With SevenNet-0 (machine-learned potential), we obtain for ordered ZnS0.4Se0.2Te0.4 (Cm) a shear modulus (Hill average) of 17.30 GPa, a Young's modulus (Hill average) of 46.91 GPa, a Poisson's ratio (Hill average) of 0.356, a longitudinal speed of sound in a polycrystal of 3.956 km/s, a transverse speed of sound in a polycrystal of 1.873 km/s and an elastic Debye temperature of 216.2 K.
Calculations on Hf3InN (Cmcm) with PET-OMAD-S (machine-learned potential) yield a shear modulus (Hill average) of 73.22 GPa, a Young's modulus (Hill average) of 186.6 GPa, a Poisson's ratio (Hill average) of 0.274, a longitudinal speed of sound in a polycrystal of 4.304 km/s, a transverse speed of sound in a polycrystal of 2.400 km/s and an elastic Debye temperature of 307.3 K.
With MACE-MPA-0 (machine-learned potential), we obtain for V2Ir3In (P4/mmm) a shear modulus (Hill average) of 88.66 GPa, a Young's modulus (Hill average) of 234.1 GPa, an elastic constant C11 of 383.3 GPa, an elastic constant C12 of 112.7 GPa, an elastic constant C13 of 160.8 GPa and an elastic constant C33 of 318.8 GPa.
With MACE-MPA-0 (machine-learned potential), we obtain for Zr2NbTiSi4 (Pm) a shear modulus (Hill average) of 99.01 GPa, a Young's modulus (Hill average) of 246.4 GPa, a Poisson's ratio (Hill average) of 0.244, a longitudinal speed of sound in a polycrystal of 7.291 km/s, a transverse speed of sound in a polycrystal of 4.242 km/s and an elastic Debye temperature of 551.1 K.
Calculations on Cs2CdO2 (cesium cadmium oxide) (I4/mmm) with PBEsol yield a shear modulus (Hill average) of 8.86 GPa, a Young's modulus (Hill average) of 23.72 GPa, an elastic constant C11 of 29.28 GPa, an elastic constant C12 of 15.45 GPa and an elastic constant C13 of 22.97 GPa.
With PET-OMAD-S (machine-learned potential), we obtain for the V-Zn compound VZn3 (Pm-3m) a shear modulus (Hill average) of 68.49 GPa, a Young's modulus (Hill average) of 175.2 GPa, an elastic constant C11 of 196.4 GPa, an elastic constant C12 of 99.92 GPa, an elastic constant C44 of 86.62 GPa and a Poisson's ratio (Hill average) of 0.279.
With PET-MAD-S 1.6+D3(BJ) (machine-learned potential), we obtain for ordered FrRbAg2Te1.5Se0.5 (Cm) a shear modulus (Hill average) of 13.37 GPa, a Young's modulus (Hill average) of 34.23 GPa, a highest zone-centre vibration of the computed cell of 155.1 cm⁻¹, an energy of mixing from FrRbAg2Te2 and FrRbAg2Se2 in the P-3m1 structure of 6.232 meV/atom, a Poisson's ratio (Hill average) of 0.281 and a longitudinal speed of sound in a polycrystal of 2.694 km/s.
Calculations on ordered Cd0.25Hg0.25Zn0.5Te (I-4) with PET-OMat-S (machine-learned potential) yield a shear modulus (Hill average) of 17.38 GPa, a Young's modulus (Hill average) of 45.22 GPa, an elastic constant C11 of 52.40 GPa, an elastic constant C12 of 31.20 GPa, an elastic constant C13 of 30.61 GPa and an elastic constant C33 of 50.99 GPa.